Computed values

AlCu₃As₂ (Amm2, #38) by r2SCAN+rVV10 -> average volume per atom 16 Å^3/atom
LiOH·H₂O (110) (C2/m, #12) by r2SCAN+rVV10 -> surface energy γ 0.4 J m⁻²
EuRbS₂ (0001) (R-3m, #166) by r2SCAN -> surface energy γ 0.5 J m⁻²
Pd₅NiBa₃ (P-3m1, #164), compare: mixture by RPBE -> volume V from the Hammer–Hansen–Nørskov functional (RPBE) 22.30 Å^3/atom, ΔEf (RPBE) -0.462 eV/atom
Sc₂Mg₂O₅ (P6₃/mmc, #194) by r2SCAN -> density ρ 3.31 g cm⁻³, formation energy with respect to competing phases 130 meV per atom, atomisation energy per atom 6.19 eV/atom
lithium hexafluoroantimonate (R-3, #148) by r2SCAN+rVV10 -> bulk modulus B0 27 GPa
Al₇Fe₂Si₂ (P2₁/c, #14) by r2SCAN -> shear modulus μ 95 GPa, Young's modulus (Y) 227 GPa
Zn₂SnO₆C (R-3m, #166) by r2SCAN+rVV10 -> magnetization M 0.0 μB/atom
VHfO₃ (R3c, #161), double counting: following, bands: r2scan, kelvin: 600 by r2SCAN+DMFT at 600 K, paramagnetic -> paramagnetic DFT+DMFT gap 3.4 eV, largest long-lived local moment along one axis in paramagnetic DMFT 2.88 μ_B, largest equal-time local moment ⟨m_z²⟩^(1/2) from dynamical mean-field theory (DMFT) 2.97 μ_B
In₂BiYO₆ (P2₁/m, #11) by r2SCAN+rVV10 -> average volume per atom 13 Å^3/atom
Zr₇B₈N₃ (P-3m1, #164) by r2SCAN -> density ρ 6.50 g cm⁻³, formation energy with respect to competing phases 17 meV per atom, atomisation energy per atom 7.11 eV/atom, D(EF) 0.19 per eV per atom
MgCu₇O₈ (P-1, #2) by r2SCAN+U+rVV10 (remark: the magnetic order is undecided) -> magnetization M 0.1 μB/atom